Calculated properties

Compound & Space group & Case & Functional & Remark & Result \\
\hline
Ir(111) with a top layer of composition Ir0.75Bi0.25 & - & - & r2SCAN+rVV10 & the added element's arrangement is assumed & WF 4.3 eV \\
sulfur–bismuth neutral-atom pair in isolation & - & lowest state identified, negative values mean the bismuth end is negative & scalar-relativistic r2SCAN & - & electric dipole moment μ(r = 1.3 Å) -0.39 D; electric dipole moment μ(r = 1.4 Å) -0.46 D; electric dipole moment μ(r = 1.5 Å) -0.31 D; electric dipole moment μ(r = 1.6 Å) -0.01 D; electric dipole moment μ(r = 1.8 Å) 0.84 D; electric dipole moment μ(r = 2 Å) 1.77 D \\
adsorbed Si2H6 on the silicon-terminated (111) surface of CoSi2 already bearing 1.8 PF3 per square nanometer & - & slab area 1.12 × 10⁻¹⁴ cm² per cell & rev-vdW-DF2 & this method missed its lab check on clean surfaces & adsorption energy, with more negative values meaning stronger binding -0.42 eV; E_ads − E_ads(clean surface), positive if weaker -0.08 eV \\
the gas-phase ligand exchange Ru(C2H5)Cp(CO)2 + AlH(CH3)2 → RuHCp(CO)2 + Al(C2H5)(CH3)2 & - & - & transition-state theory with Eckart tunneling on PBE0-D3(BJ)//ωB97X-D3(BJ) & not checked against measurements & log₁₀[k_∞(100 °C)/(cm³ molec⁻¹ s⁻¹)] -30.7; log₁₀[k_∞(200 °C)/(cm³ molec⁻¹ s⁻¹)] -27.5; log₁₀[k_∞(300 °C)/(cm³ molec⁻¹ s⁻¹)] -25.4; log₁₀[k_∞(400 °C)/(cm³ molec⁻¹ s⁻¹)] -23.9 \\
m-HfO2 (100) slab in vacuum (P21/c, 6 cation layers) & - & 1 HCl adsorbed on each surface per 27 Å² cell & HSE06 on r2SCAN+rVV10 geometries & this method missed its lab check; sensitive to the arrangement of H; the k-mesh can miss a band edge & depth of the bulk valence band maximum below the average of the two surface vacuum levels 9.50 eV \\
H2O adsorbed on the (110) facet of Al3Ti with Al as the terminating layer & - & - & rev-vdW-DF2 & - & ZPE change on adsorption 0.07 eV; net QTAIM charge on the adsorbate -0.11 e; work function change upon adsorption at one adsorbate per 1.4 nm² -0.38 eV; upper end of the adsorbate's harmonic vibrational spectrum 3574 1/cm \\
organosilicate glass (SiCOH) with CH3/Si = 1 (Si22C22O33H66 model) & - & reaction Si-O + HF → Si-F + H-O of one molecule with one Si-O bond, representative scissile bond of 1.63 Å, attacked Si center bearing 3 O and 1 C, departing O 2-fold coordinated by Si with a bond angle of 133° & r2SCAN+rVV10 & this method missed its lab check on reaction energies; the glass is a bond-switching model & free energy change of the reaction at 25 °C with every gaseous species at 1 bar 0.10 eV; free energy change of the reaction at 400 °C with every gaseous species at 1 bar 0.64 eV; free energy change of the reaction at 900 °C with every gaseous species at 1 bar 1.33 eV \\
NiAs-type IrSn & - & relaxed using the r2SCAN functional & PBEsol + Boltzmann transport with a constant mean free path & the same calculation in r2SCAN missed its lab check; a component's sign depends on the scattering that is assumed & ordinary low-field Hall coefficient R_H for B ∥ a at 295 K (negative for electrons) -0.855 ×10⁻¹⁰ m³/C; low-field ordinary R_H (295 K, H ∥ c) -1.03 ×10⁻¹⁰ m³/C; orientationally averaged weak-field ordinary Hall coefficient at 295 K -0.915 ×10⁻¹⁰ m³/C \\
the gas-phase dissociative electron attachment e⁻ + GaH2(OEt) → GaH2⁻ + OEt & - & - & PBE0-D3(BJ)//ωB97X-D3(BJ) & not checked against measurements; a structure keeps a stray imaginary mode & thermodynamic energy threshold E_thr at 0 K 2.66 eV \\
ligand loss from Mo(N(CH3)2)2* to give Mo(N(CH3)2)* and N(CH3)2* on Mo(321) & - & - & harmonic transition-state theory on optB88-vdW//rev-vdW-DF2 & the same calculation in rev-vdW-DF2 missed its lab check on barriers & log₁₀ of the forward rate constant k_f (s⁻¹) at 200 °C 8.6; log₁₀ of the forward rate constant k_f (s⁻¹) at 300 °C 9.3; log₁₀ of the forward rate constant k_f (s⁻¹) at 400 °C 9.8; log10 of the reverse rate coefficient in s⁻¹ per surface site at 300 °C, for unit coverages of the reacting species 5.4 \\
solid-to-gas transition of VF5 & - & chain structure, space group Pnma, 8 formula units per primitive cell & PBE0-D4//rev-vdW-DF2 & the same calculation in rev-vdW-DF2 missed its lab check on differences between like compounds & static-lattice sublimation energy 37.9 kJ mol⁻¹; ΔH_sub(298 K) estimated as ΔE_static − 2RT 32.9 kJ mol⁻¹; D4 London dispersion contribution to the sublimation energy (no vibrations) 32.4 kJ mol⁻¹ \\
diamond cubic elemental silicon & - & rhodium interstitial, total magnetic moment 2 μB for q = +1 and 1 μB for q = 0 & HISS & such values missed their lab check & Franck–Condon relaxation energy in charge state +1 after a vertical transition from charge state 0 0.09 eV; Huang-Rhys parameter for charge state +1, from the relaxed geometry of charge state 0 5.3; effective phonon energy ħΩ in charge state +1, along the +1/0 configuration coordinate 16 meV; Franck–Condon relaxation energy in charge state 0 after a vertical transition from charge state +1 0.03 eV; Huang-Rhys parameter for charge state 0, from the relaxed geometry of charge state +1 3.1; effective phonon energy ħΩ in charge state 0, along the +1/0 configuration coordinate 11 meV \\
polar orthorhombic (Pca21) ZrO2 with Mg on 3.12% of the cation sites and compensating vacancies on 1.56% of the O sites & - & (111)-oriented film at -1% epitaxial strain, biaxial, one Zr31MgO63 special quasirandom structure, uniform switching in which polar layers become spacers and vice versa & r2SCAN+rVV10 & - & transition-state volume per cation 33.75 Å³; computed bandgap energy (at the transition state) 4.2 eV \\
C2H2 adsorbed on Si-terminated IrSi(011) (axes b < a < c) & - & - & rev-vdW-DF2 & this method missed its lab check & adsorption energy, with more negative values meaning stronger binding -2.25 eV; formation energy ΔE_f with respect to gaseous CH4 and H2 2.26 eV \\
tetragonal GeSi3 & P-4m2, tetragonal & rhodium substitutional on germanium, ordered alloy & DD-RSH-CAM & this method missed its lab check & most positive thermodynamically stable charge state 1 e; lowest stable charge state -1 e \\
dissociative electron attachment to gas-phase WH2F2 yielding H⁻ and WHF2 & - & - & CCSD(T)//ωB97X-D3(BJ) & not checked against measurements; a ground state's spin is unsure & thermodynamic energy threshold E_thr at 0 K 2.22 eV \\